DFT results

alpha-H2Yb
functional: PBE
ρ_calc: 8.69 g/cm3
formation energy with respect to competing phases: -10 meV per atom
atomisation energy per atom: 2.65 eV atom⁻¹
measured: density 8.09 g/cm³ (orthorhombic)

AsFeO4 in F-43m, no. 216
functional: r2SCAN+U
calculated energy gap: 3.39 eV